First-principles data

Q: What does HSE06-D3(BJ)//r2SCAN+rVV10 give for the reaction SiH4(g) → SiH3* + H* (dissociative adsorption; SiH3 goes to the P atom and H to the In atom) at two top atoms that face each other across a trough (bare In and bare P) on clean InP(110) (1.47 nm² cell) (remark: not checked against measurements)?
A: The E(pre-reaction complex) − E(surface) − E(gas-phase reactant) is -0.45 eV and the final-state energy referenced to the separated reactants is -0.48 eV.